## hydroxylated α-cristobalite SiO2(101) (single silanols, 4.9 OH/nm²), band of the O-H stretch of weakly hydrogen-bonded OH bonded to Si (3 modes per cell) at the reacting site after the step O-SiMe3* + WF6 → O-WF5* + SiMe3F (earlier: SiMe3(NMe2) binds at O-H and loses NMe2 as HNMe2), 1.6 nm² cell
GGA-PBEsol results
remark: such values missed their lab check in r2SCAN+rVV10; the product may have lower forms
harmonic wavenumber (intensity-weighted mean): 3567 cm-1